Calculated properties

r2SCAN+rVV10 gives a C atom (bonded to 3 H and C; C-C 1.53 Å; one of 3 alike) of intact adsorbed Hf(NEtMe)4 on fluorinated (-111) facet of m-HfO<sub>2</sub> (θ_F = 18.3 nm⁻²) (coverage 0.76 × 10¹⁴ cm⁻²) (remark: the surface is metastable, as it has a lower form; a bond of the surface opens) a d(C–H) of 1.09 angstrom and a height above the topmost non-hydrogen atom of the adsorbate-free surface of 4.6 angstrom.
r2SCAN+rVV10 predicts that a C atom (bonded to H and 2 C; one of 9 alike) of intact adsorbed Mo(C6H6)2 on (2×2)-O_hcp/Ru(0001) at θ_O = 0.25 (coverage 0.99 × 10¹⁴ cm⁻²) (remark: partly dissociated, with a bond stretched by over 18%; at best metastable, as a reacted form is lower; a bond of the surface opens) has a d(C–H) of 1.08 angstrom, a shortest C–C bond of 1.37 angstrom, a C-C bond length (max) of 1.42 angstrom and a height above the topmost non-hydrogen atom of the adsorbate-free surface of 3.4 angstrom.